ZrHfCa2As4 (space group P2/m, No. 10) by HISS -> density of states within about 0.2 eV of the Fermi energy 0.052 states/eV per atom
AgB (space group R-3m, No. 166) by rev-vdW-DF2 -> density of states within about 0.2 eV of the Fermi energy 0.267 states/eV per atom
PdPtSe2 (space group Pmmm) by LAK -> density of states within about 0.2 eV of the Fermi energy 0.096 states/eV per atom
orthorhombic NiSi (space group Pnma, No. 62), +2% equibiaxial strain in (100) by r²SCAN -> density of states within about 0.2 eV of the Fermi energy 0.260 states/eV per atom, average in-plane normal stress (+ tensile, − compressive) 5.372 GPa
NiV (space group P21/m, No. 11), -1.6% [010] uniaxial strain by HSE -> density of states within about 0.2 eV of the Fermi energy 0.775 states/eV per atom, ⟨vF⟩ 3.809 10⁵ m/s, elastic strain energy 2.882 meV atom⁻¹, stress along the uniaxial loading direction (positive for tension) -4.868 GPa
Mn2FeRu (space group Pmm2), at 4 GPa by GGA-PBEsol -> density of states within about 0.2 eV of the Fermi energy 1.108 states/eV per atom, ⟨vF⟩ 3.352 10⁵ m/s
Zr2Ta2GeSi (space group P4mm, No. 99) by HSE -> density of states within about 0.2 eV of the Fermi energy 0.509 states/eV per atom
RuPbF6 (space group R-3, No. 148), lattice fixed to that of PbMnF6 by r²SCAN (remark: doubtful: the run may have ended in a false, metastable or unconverged electronic or spin state) -> density of states within about 0.2 eV of the Fermi energy 0.600 states/eV per atom, spin polarization near the Fermi level -100 %
Ir5Re (space group Cmmm, No. 65), +3% (001) biaxial strain, out-of-plane dimension fixed by DFT-LDA -> density of states within about 0.2 eV of the Fermi energy 0.841 states/eV per atom, elastic strain energy 64.52 meV atom⁻¹, average in-plane normal stress (+ tensile, − compressive) 23.03 GPa
CdSrSi (space group I-4m2, No. 119), lattice fixed to that of SrAgSi by HSE -> density of states within about 0.2 eV of the Fermi energy 0.365 states/eV per atom
MoNbTiSi (space group P4mm, No. 99), lattice fixed to that of TiNbMoGa by rev-vdW-DF2 -> density of states within about 0.2 eV of the Fermi energy 0.759 states/eV per atom, ⟨vF⟩ 3.166 10⁵ m/s
RhMoWTa (space group P4mm, No. 99) by HSE -> density of states within about 0.2 eV of the Fermi energy 0.715 states/eV per atom, ⟨vF⟩ 4.093 10⁵ m/s
BiZr3 (space group P63/mmc, No. 194) by TPSS -> density of states within about 0.2 eV of the Fermi energy 1.212 states/eV per atom
AgPt2Sc (space group P4/mmm, No. 123) by MS-PBEl (remark: doubtful) -> density of states within about 0.2 eV of the Fermi energy 0.327 states/eV per atom, ⟨vF⟩ 4.110 10⁵ m/s
WHfNbO6 (space group P1) by HSE (remark: doubtful) -> density of states within about 0.2 eV of the Fermi energy 0.158 states/eV per atom
Y2ZrP3 (space group I4/mmm), -0.5% biaxial strain in the (001) plane by N12 -> density of states within about 0.2 eV of the Fermi energy 0.248 states/eV per atom, elastic strain energy 1.122 meV atom⁻¹, average in-plane normal stress (+ tensile, − compressive) -1.619 GPa
ScCo2In (space group Fm-3m) by PBEsol+SOC -> density of states within about 0.2 eV of the Fermi energy 0.455 states/eV per atom
Pd3Si2 (space group R-3m, No. 166) by HSE -> density of states within about 0.2 eV of the Fermi energy 0.306 states/eV per atom
Hf2As3S (space group P4mm, No. 99) by HSE -> density of states within about 0.2 eV of the Fermi energy 0.171 states/eV per atom
In4NAs3 (space group P3m1), at 3 GPa by AM05 -> density of states within about 0.2 eV of the Fermi energy 0.094 states/eV per atom
Ir5Al4Ge (space group P4/mmm), +1% uniaxial strain along [110] by HSE (remark: doubtful) -> density of states within about 0.2 eV of the Fermi energy 0.191 states/eV per atom
Ga5N4As (space group R3m, No. 160) by GGA-PBEsol -> density of states within about 0.2 eV of the Fermi energy 0.142 states/eV per atom
hcp Al, applied [1-100]–[0001] shear of +1.2% by DFT-LDA -> density of states within about 0.2 eV of the Fermi energy 0.406 states/eV per atom, ⟨vF⟩ 14.93 10⁵ m/s, elastic strain energy 0.468 meV atom⁻¹, shear stress τ 0.543 GPa
SrAgGe3 (space group I4mm) by HSE -> density of states within about 0.2 eV of the Fermi energy 0.215 states/eV per atom